Within HSE06, Cu_i diffusion in Si (elemental silicon) (path: the lowest for long-range travel, charge +1) (remark: the same calculation in r2SCAN missed its lab check) is found to have a migration volume ΔV_m = ∂E_m/∂P of 3.5 Å³, a slope of migration energy vs. tensile biaxial strain in the (001) plane of -27 meV/% and a dE_m/dε (uniaxial stress ∥ [110], tensile ε > 0) of -12 meV/%.

Within RPBE, O migration by the interstitial mechanism in Nb in Im-3m (path: the lowest for long-range travel) (remark: an unconfirmed saddle; the same calculation in PBEsol missed its lab check) is found to have a migration volume ΔV_m = ∂E_m/∂P of 3.2 Å³, a strain derivative of the migration barrier for biaxial strain in the (110) plane (tensile positive), minimum over orientations of -31 meV/%, a biaxial strain sensitivity of the activation energy for migration, (110) plane, tension positive, signed maximum over orientations of 10 meV/%, a lower limit over orientations of the slope of hopping barrier versus tensile strain, uniaxial loading along [100] of -25 meV/% and a max. dE_m/dε over orientations (uniaxial stress ∥ [100], tensile ε > 0) of 20 meV/%.

P_i diffusion in Ge (germanium) (path: the lowest for long-range travel, charge +1) was studied in PBEsol (remark: a rival form or path lies close; the same calculation in r2SCAN missed its lab check), where its migration volume ΔV_m = ∂E_m/∂P equals -2.7 Å³, its strain derivative of the migration barrier for biaxial strain in the (001) plane (tensile positive), minimum over orientations equals -35 meV/%, its biaxial strain sensitivity of the activation energy for migration, (001) plane, tension positive, signed maximum over orientations equals 73 meV/%, its lower limit over orientations of the slope of hopping barrier versus tensile strain, uniaxial loading along [110] equals -50 meV/% and its max. dE_m/dε over orientations (uniaxial stress ∥ [110], tensile ε > 0) equals 76 meV/%.

Within PBEsol, Zn_i diffusion in monoclinic zirconium(IV) oxide in P2_1/c (path: the lowest for long-range travel within one plane, charge +2) (remark: a rival form or path lies close; not checked against measurements) is found to have a migration volume ΔV_m = ∂E_m/∂P of 5.8 Å³, a slope of migration energy vs. tensile biaxial strain in the (001) plane of -123 meV/% and a dE_m/dε (uniaxial stress ∥ [100], tensile ε > 0) of 14 meV/%.

Within HSE06, K_i diffusion in beta-gallium sesquioxide (path: the lowest for long-range travel along one line, charge +1) (remark: a rival form or path lies close; not checked against measurements) is found to have a migration volume ΔV_m = ∂E_m/∂P of -1.1 Å³, a slope of migration energy vs. tensile biaxial strain in the (001) plane of -214 meV/% and a dE_m/dε (uniaxial stress ∥ [100], tensile ε > 0) of -85 meV/%.

P migration by the interstitial mechanism in CaF2 in Fm-3m (path: the lowest for long-range travel within one plane, charge -1) was studied in r2SCAN (remark: a rival form or path lies close; not checked against measurements), where its migration volume ΔV_m = ∂E_m/∂P equals -1.9 Å³, its strain derivative of the migration barrier for biaxial strain in the (001) plane (tensile positive), minimum over orientations equals -96 meV/%, its biaxial strain sensitivity of the activation energy for migration, (001) plane, tension positive, signed maximum over orientations equals 71 meV/%, its lower limit over orientations of the slope of hopping barrier versus tensile strain, uniaxial loading along [110] equals -140 meV/% and its max. dE_m/dε over orientations (uniaxial stress ∥ [110], tensile ε > 0) equals 89 meV/%.

Be migration by the interstitial mechanism in bixbyite In2O3 in Ia-3 (path: the lowest for long-range travel, charge +2) was studied in HSE06 (remark: a rival form or path lies close; not checked against measurements), where its migration volume ΔV_m = ∂E_m/∂P equals -4.9 Å³, its strain derivative of the migration barrier for biaxial strain in the (001) plane (tensile positive), minimum over orientations equals -33 meV/%, its biaxial strain sensitivity of the activation energy for migration, (001) plane, tension positive, signed maximum over orientations equals 120 meV/%, its lower limit over orientations of the slope of hopping barrier versus tensile strain, uniaxial loading along [110] equals -43 meV/% and its max. dE_m/dε over orientations (uniaxial stress ∥ [110], tensile ε > 0) equals 124 meV/%.

Within r2SCAN, the F–vacancy pair moving on the O sublattice in ZnO (zinc monoxide) (path: the lowest for long-range travel within one plane, charge +1) (remark: a rival form or path lies close; not checked against measurements) is found to have a migration volume ΔV_m = ∂E_m/∂P of 12.0 Å³, a slope of migration energy vs. tensile biaxial strain in the (001) plane of -72 meV/%, a lower limit over orientations of the slope of hopping barrier versus tensile strain, uniaxial loading along [100] of -33 meV/% and a max. dE_m/dε over orientations (uniaxial stress ∥ [100], tensile ε > 0) of -5 meV/%.

H_i diffusion in cubic C (carbon) in Fd-3m (path: the lowest for long-range travel, charge -1) was studied in r2SCAN (remark: this method missed its lab check), where its migration volume ΔV_m = ∂E_m/∂P equals -0.4 Å³, its strain derivative of the migration barrier for biaxial strain in the (001) plane (tensile positive), minimum over orientations equals -28 meV/%, its biaxial strain sensitivity of the activation energy for migration, (001) plane, tension positive, signed maximum over orientations equals 121 meV/%, its lower limit over orientations of the slope of hopping barrier versus tensile strain, uniaxial loading along [110] equals -136 meV/% and its max. dE_m/dε over orientations (uniaxial stress ∥ [110], tensile ε > 0) equals 108 meV/%.

The Cl–vacancy pair moving on the O sublattice in MgO (magnesium monoxide) (path: the lowest for long-range travel, charge +3) was studied in r2SCAN (remark: a rival form or path lies close; an unconfirmed saddle; not checked against measurements), where its migration volume ΔV_m = ∂E_m/∂P equals 4.9 Å³, its strain derivative of the migration barrier for biaxial strain in the (001) plane (tensile positive), minimum over orientations equals -120 meV/%, its biaxial strain sensitivity of the activation energy for migration, (001) plane, tension positive, signed maximum over orientations equals -46 meV/%, its lower limit over orientations of the slope of hopping barrier versus tensile strain, uniaxial loading along [110] equals -170 meV/% and its max. dE_m/dε over orientations (uniaxial stress ∥ [110], tensile ε > 0) equals 56 meV/%.

F_i diffusion in GaAs (gallium monoarsenide) (path: the lowest for long-range travel, charge -1) was studied in r2SCAN (remark: this method missed its lab check), where its migration volume ΔV_m = ∂E_m/∂P equals 0.9 Å³, its slope of migration energy vs. tensile biaxial strain in the (001) plane equals -5 meV/%, its lower limit over orientations of the slope of hopping barrier versus tensile strain, uniaxial loading along [110] equals -29 meV/% and its max. dE_m/dε over orientations (uniaxial stress ∥ [110], tensile ε > 0) equals 24 meV/%.

Within PBEsol, the Mg–vacancy pair moving on the Mo sublattice in Mo (molybdenum) (path: the lowest for long-range travel) (remark: a rival form or path lies close; this method missed its lab check) is found to have a migration volume ΔV_m = ∂E_m/∂P of -0.1 Å³, a strain derivative of the migration barrier for biaxial strain in the (110) plane (tensile positive), minimum over orientations of -49 meV/%, a biaxial strain sensitivity of the activation energy for migration, (110) plane, tension positive, signed maximum over orientations of 64 meV/%, a lower limit over orientations of the slope of hopping barrier versus tensile strain, uniaxial loading along [100] of -3 meV/% and a max. dE_m/dε over orientations (uniaxial stress ∥ [100], tensile ε > 0) of 8 meV/%.

The Be–vacancy pair moving on the Al sublattice in sapphire (aluminum(III) oxide) (path: the lowest for long-range travel within one plane, charge -4) was studied in PBEsol (remark: the pair may not be bound; a rival form or path lies close; not checked against measurements), where its migration volume ΔV_m = ∂E_m/∂P equals 5.6 Å³, its slope of migration energy vs. tensile biaxial strain in the (001) plane equals -56 meV/%, its lower limit over orientations of the slope of hopping barrier versus tensile strain, uniaxial loading along [100] equals -53 meV/% and its max. dE_m/dε over orientations (uniaxial stress ∥ [100], tensile ε > 0) equals 38 meV/%.

Within PBEsol, N_i diffusion in rhombohedral perovskite lanthanum aluminium oxide (path: the lowest for long-range travel, charge -1) (remark: rough, as the host's stress is far from linear; a rival form or path lies close; not checked against measurements) is found to have a migration volume ΔV_m = ∂E_m/∂P of 1.6 Å³, a slope of migration energy vs. tensile biaxial strain in the (001) plane of 11 meV/%, a lower limit over orientations of the slope of hopping barrier versus tensile strain, uniaxial loading along [100] of -194 meV/% and a max. dE_m/dε over orientations (uniaxial stress ∥ [100], tensile ε > 0) of 112 meV/%.

The N–vacancy pair moving on the C sublattice in rock-salt titanium(IV) carbide (path: the lowest for long-range travel) was studied in r2SCAN (remark: a rival form or path lies close; not checked against measurements), where its migration volume ΔV_m = ∂E_m/∂P equals 8.3 Å³, its strain derivative of the migration barrier for biaxial strain in the (001) plane (tensile positive), minimum over orientations equals -312 meV/%, its biaxial strain sensitivity of the activation energy for migration, (001) plane, tension positive, signed maximum over orientations equals -153 meV/%, its lower limit over orientations of the slope of hopping barrier versus tensile strain, uniaxial loading along [100] equals -125 meV/% and its max. dE_m/dε over orientations (uniaxial stress ∥ [100], tensile ε > 0) equals 2 meV/%.

Within r2SCAN, Pd_i diffusion in 4H-carborundum (path: the lowest for long-range travel within one plane, charge 0) (remark: a rival form or path lies close; not checked against measurements) is found to have a migration volume ΔV_m = ∂E_m/∂P of 2.5 Å³, a slope of migration energy vs. tensile biaxial strain in the (001) plane of -35 meV/%, a lower limit over orientations of the slope of hopping barrier versus tensile strain, uniaxial loading along [100] of -121 meV/% and a max. dE_m/dε over orientations (uniaxial stress ∥ [100], tensile ε > 0) of 135 meV/%.

Ta migration by the vacancy mechanism in Al in Fm-3m (path: the lowest for long-range travel, on Al's site, paired with a vacancy of Al) was studied in RPBE (remark: the same calculation in PBEsol missed its lab check), where its migration volume ΔV_m = ∂E_m/∂P equals 1.3 Å³, its strain derivative of the migration barrier for biaxial strain in the (111) plane (tensile positive), minimum over orientations equals -24 meV/%, its biaxial strain sensitivity of the activation energy for migration, (111) plane, tension positive, signed maximum over orientations equals 11 meV/%, its lower limit over orientations of the slope of hopping barrier versus tensile strain, uniaxial loading along [100] equals -86 meV/% and its max. dE_m/dε over orientations (uniaxial stress ∥ [100], tensile ε > 0) equals 40 meV/%.

The Al–vacancy pair moving on the Rh sublattice in Rh (elemental rhodium) (path: the lowest for long-range travel) was studied in r2SCAN (remark: a rival form or path lies close; the same calculation in PBEsol missed its lab check), where its migration volume ΔV_m = ∂E_m/∂P equals 2.1 Å³, its strain derivative of the migration barrier for biaxial strain in the (111) plane (tensile positive), minimum over orientations equals -78 meV/%, its biaxial strain sensitivity of the activation energy for migration, (111) plane, tension positive, signed maximum over orientations equals -31 meV/%, its lower limit over orientations of the slope of hopping barrier versus tensile strain, uniaxial loading along [100] equals -101 meV/% and its max. dE_m/dε over orientations (uniaxial stress ∥ [100], tensile ε > 0) equals 29 meV/%.

The Cu–vacancy pair moving on the Ta sublattice in cubic Ta (elemental tantalum) in Im-3m (path: the lowest for long-range travel) was studied in RPBE (remark: the same calculation in PBEsol missed its lab check), where its migration volume ΔV_m = ∂E_m/∂P equals 2.3 Å³, its slope of migration energy vs. tensile biaxial strain in the (110) plane equals -27 meV/% and its dE_m/dε (uniaxial stress ∥ [100], tensile ε > 0) equals -7 meV/%.

The Al–vacancy pair moving on the Ga sublattice in GaN (gallium mononitride) (path: the lowest for long-range travel within one plane, charge -3) was studied in PBEsol (remark: a rival form or path lies close; not checked against measurements), where its migration volume ΔV_m = ∂E_m/∂P equals -3.5 Å³, its slope of migration energy vs. tensile biaxial strain in the (001) plane equals 78 meV/%, its lower limit over orientations of the slope of hopping barrier versus tensile strain, uniaxial loading along [100] equals -23 meV/% and its max. dE_m/dε over orientations (uniaxial stress ∥ [100], tensile ε > 0) equals 124 meV/%.

The Zn–vacancy pair moving on the Ru sublattice in Ru (elemental ruthenium) (path: the lowest for long-range travel) was studied in PBEsol (remark: a rival form or path lies close; this method missed its lab check), where its migration volume ΔV_m = ∂E_m/∂P equals 1.7 Å³, its slope of migration energy vs. tensile biaxial strain in the (001) plane equals -85 meV/%, its lower limit over orientations of the slope of hopping barrier versus tensile strain, uniaxial loading along [100] equals -62 meV/% and its max. dE_m/dε over orientations (uniaxial stress ∥ [100], tensile ε > 0) equals 27 meV/%.

Ca_i diffusion in monoclinic InGaZnO4 (indium gallium zinc oxide) in P2/m (with its cations ordered, path: the lowest for long-range travel along one line, charge +2) was studied in r2SCAN (remark: a rival form or path lies close; not checked against measurements), where its migration volume ΔV_m = ∂E_m/∂P equals 0.0 Å³, its slope of migration energy vs. tensile biaxial strain in the (001) plane equals -29 meV/% and its dE_m/dε (uniaxial stress ∥ [100], tensile ε > 0) equals -6 meV/%.

Within r2SCAN, the Zr–vacancy pair moving on the Hf sublattice in monoclinic hafnium(IV) oxide in P2_1/c (path: the lowest for long-range travel along one line, charge -4) (remark: a rival form or path lies close; not checked against measurements) is found to have a migration volume ΔV_m = ∂E_m/∂P of -3.6 Å³, a slope of migration energy vs. tensile biaxial strain in the (001) plane of 3 meV/% and a dE_m/dε (uniaxial stress ∥ [100], tensile ε > 0) of -5 meV/%.

Within RPBE, Al migration by the vacancy mechanism in Ni in Fm-3m (path: the lowest for long-range travel, on Ni's site, paired with a vacancy of Ni) (remark: a rival form or path lies close; this method missed its lab check) is found to have a migration volume ΔV_m = ∂E_m/∂P of 1.9 Å³, a strain derivative of the migration barrier for biaxial strain in the (111) plane (tensile positive), minimum over orientations of -31 meV/%, a biaxial strain sensitivity of the activation energy for migration, (111) plane, tension positive, signed maximum over orientations of -29 meV/%, a lower limit over orientations of the slope of hopping barrier versus tensile strain, uniaxial loading along [100] of -78 meV/% and a max. dE_m/dε over orientations (uniaxial stress ∥ [100], tensile ε > 0) of 36 meV/%.

Within r2SCAN, C migration by the interstitial mechanism in HfSiO4 in I41/amd (path: the lowest for long-range travel along one line, charge -2) (remark: a rival form or path lies close; not checked against measurements) is found to have a migration volume ΔV_m = ∂E_m/∂P of -7.9 Å³, a slope of migration energy vs. tensile biaxial strain in the (001) plane of 271 meV/%, a lower limit over orientations of the slope of hopping barrier versus tensile strain, uniaxial loading along [100] of 61 meV/% and a max. dE_m/dε over orientations (uniaxial stress ∥ [100], tensile ε > 0) of 195 meV/%.

Within r2SCAN, Mn migration by the interstitial mechanism in HfZrO4 in Pc (an ordered alloy, path: the lowest for long-range travel along one line, charge +3) (remark: a rival form or path lies close; not checked against measurements) is found to have a migration volume ΔV_m = ∂E_m/∂P of 4.1 Å³.

Cl_i diffusion in anatase (titanium(IV) oxide) (path: the lowest for long-range travel within one plane, charge +1) was studied in PBEsol (remark: a rival form or path lies close; not checked against measurements), where its migration volume ΔV_m = ∂E_m/∂P equals 4.9 Å³, its slope of migration energy vs. tensile biaxial strain in the (001) plane equals 12 meV/%, its lower limit over orientations of the slope of hopping barrier versus tensile strain, uniaxial loading along [100] equals -123 meV/% and its max. dE_m/dε over orientations (uniaxial stress ∥ [100], tensile ε > 0) equals 133 meV/%.

Within HSE06, the Zr–vacancy pair moving on the Al sublattice in AlN (aluminium nitride) (path: the lowest for long-range travel, charge -2) (remark: a rival form or path lies close; not checked against measurements) is found to have a migration volume ΔV_m = ∂E_m/∂P of 2.7 Å³, a slope of migration energy vs. tensile biaxial strain in the (001) plane of 92 meV/%, a lower limit over orientations of the slope of hopping barrier versus tensile strain, uniaxial loading along [100] of 18 meV/% and a max. dE_m/dε over orientations (uniaxial stress ∥ [100], tensile ε > 0) of 43 meV/%.

Within RPBE, the Ru–vacancy pair moving on the Ir sublattice in Ir (iridium) (path: the lowest for long-range travel) (remark: a rival form or path lies close; the same calculation in PBEsol missed its lab check) is found to have a migration volume ΔV_m = ∂E_m/∂P of 3.9 Å³, a strain derivative of the migration barrier for biaxial strain in the (111) plane (tensile positive), minimum over orientations of -137 meV/%, a biaxial strain sensitivity of the activation energy for migration, (111) plane, tension positive, signed maximum over orientations of -102 meV/%, a lower limit over orientations of the slope of hopping barrier versus tensile strain, uniaxial loading along [100] of -163 meV/% and a max. dE_m/dε over orientations (uniaxial stress ∥ [100], tensile ε > 0) of 28 meV/%.

Within r2SCAN, Zn_i diffusion in CuAu-type InGaAs2 (an ordered alloy, path: the lowest for long-range travel within one plane, charge +2) (remark: a rival form or path lies close; not checked against measurements) is found to have a migration volume ΔV_m = ∂E_m/∂P of -4.0 Å³, a slope of migration energy vs. tensile biaxial strain in the (001) plane of 18 meV/%, a (∂E_m/∂ε)_min over orientations, uniaxial stress along [100] in the tetragonal setting, tension positive of 5 meV/% and a largest (most positive) strain coefficient of the migration barrier over all orientations, uniaxial tension along tetragonal [100] of 13 meV/%.

Within r2SCAN, Ge migration by the vacancy mechanism in MnP-type NiSi in Pnma (path: the lowest for long-range travel along one line, on Si's site, paired with a vacancy of Si) (remark: a rival form or path lies close; not checked against measurements) is found to have a migration volume ΔV_m = ∂E_m/∂P of 5.0 Å³, a slope of migration energy vs. tensile biaxial strain in the (001) plane of -84 meV/% and a dE_m/dε (uniaxial stress ∥ [100], tensile ε > 0) of -56 meV/%.

The P–vacancy pair moving on the N sublattice in TiN (titanium(III) nitride) (path: the lowest for long-range travel) was studied in RPBE (remark: a rival form or path lies close; not checked against measurements), where its migration volume ΔV_m = ∂E_m/∂P equals 7.0 Å³, its strain derivative of the migration barrier for biaxial strain in the (001) plane (tensile positive), minimum over orientations equals -256 meV/%, its biaxial strain sensitivity of the activation energy for migration, (001) plane, tension positive, signed maximum over orientations equals -139 meV/%, its lower limit over orientations of the slope of hopping barrier versus tensile strain, uniaxial loading along [100] equals -104 meV/% and its max. dE_m/dε over orientations (uniaxial stress ∥ [100], tensile ε > 0) equals -9 meV/%.